compound & symmetry & case & theory & remark & result \\
\hline
Ba$_2$PbSc$_4$O$_9$ & R$\bar{3}$m, No. 166 & - & MACE-MPA-0+D3(BJ) (machine-learned potential) & - & formation energy from the elements -3.19 eV per atom \\
W$_2$Au$_{10}$Zn$_3$Pd & Amm2, No. 38 & - & MACE-MPA-0 (machine-learned potential) & - & V/N 17.0 Å³ per atom \\
ordered Ta$_{0.5}$Nb$_{0.5}$C & P$\bar{1}$, No. 2 & neutral V$_{\mathrm{C}}$ defect (site 2 of 5), 32-atom cell, from the pure elements & HSE06 hybrid DFT & doubtful: it includes the strain energy of another functional's geometry & ΔE$_f$ 0.28 eV \\
Pt$_7$AlGe$_2$ & I4/mmm, No. 139 & - & MACE-MPA-0 (machine-learned potential) & - & V/N 16.1 Å³ per atom \\
Ag$_3$Cu & P4/nmm, No. 129 & - & vdW-DF-C09 & - & density of states within about 0.2 eV of the Fermi energy 0.277 states/eV per atom \\
(010) Ru$_3$NiAl$_6$ surface & Amm2, No. 38 & 8.6 Å film & MACE-MPA-0 (machine-learned potential) & - & surface energy σ 1.59 J m-2 \\
(001) silver selenate surface & Fddd, No. 70 & 9.4 Å film & r²SCAN+D3(BJ) & - & valence band maximum below the vacuum level 6.58 eV \\
Ta$_2$WB$_2$ & - & (100) surface slab, about 12 Å thick (on the ordered crystal's own axes), with Mo for the outermost Ta & DFT (PBEsol) & - & calculated energy band gap 0.00 eV \\
1T-niobium disulfide & - & Sb$_{\mathrm{S}}$ defect, 1 in 18 & HSE06+D3(BJ) & - & substitution energy E$_{sub}$ 1.76 eV \\
MnPd3Ga2 & P4/mmm & (110) surface, 6.6 Å film & DFT (PBEsol) & - & calculated energy band gap 0.00 eV \\
In3Al2P3As2 & Imm2 & (100) surface, 4.1 Å film & HSE06 hybrid DFT & - & valence band maximum below the vacuum level 5.65 eV \\
(11$\bar{2}$0) BaReF$_6$ surface & R$\bar{3}$m, No. 166 & 7.5 Å film & r2SCAN meta-GGA & - & valence band maximum below the vacuum level 6.11 eV \\